DFT results

isolated Mo atom on Ru(0001) precovered with 1/4 monolayer of I by r2SCAN+rVV10 (remark: this method missed its lab check on metal adatoms; the slab's magnetism may be an artefact; the added element's arrangement is assumed) → adsorption energy from the free atom (negative if bound) -4.616 eV
isolated Co atom on Cu(111) precovered with 1/4 monolayer of I by DFT-PBEsol (remark: the same calculation in r2SCAN+rVV10 missed its lab check on metal adatoms; the added element's arrangement is assumed) → adsorption energy from the free atom (negative if bound) -4.274 eV
isolated Pt_ad on Cl:Si(100)-(2×1) (one Si–Cl bond per dimer atom) by DFT-PBEsol (remark: the same calculation in r2SCAN+rVV10 missed its lab check on metal adatoms; the adatom is metastable, as it's lower once it enters or rearranges the surface) → adsorption energy from the free atom (negative if bound) -5.523 eV
isolated In atom on a single MoSe2 layer by rev-vdW-DF2 (remark: the same calculation in r2SCAN+rVV10 missed its lab check on metal adatoms) → adsorption energy from the free atom (negative if bound) -1.168 eV
a single Pd adatom on bare AlN(10-10) by rev-vdW-DF2 (remark: the same calculation in r2SCAN+rVV10 missed its lab check on metal adatoms) → adsorption energy from the free atom (negative if bound) -2.834 eV
isolated Cr adatom on O-terminated TiN(111) (a full O monolayer in place of the next N layer) by r2SCAN+rVV10 (remark: this method missed its lab check on metal adatoms; an idealized termination) → adsorption energy from the free atom (negative if bound) -2.281 eV
isolated Ru atom on Pt(111) precovered with 1/4 monolayer of N by RPBE (remark: the same calculation in r2SCAN+rVV10 missed its lab check on metal adatoms; the adatom is metastable, as it's lower once it enters or rearranges the surface; the added element's arrangement is assumed) → adsorption energy from the free atom (negative if bound) -4.392 eV
a single Sn adatom on Nb(110) by DFT-PBEsol (remark: the same calculation in r2SCAN+rVV10 missed its lab check on metal adatoms) → adsorption energy from the free atom (negative if bound) -4.279 eV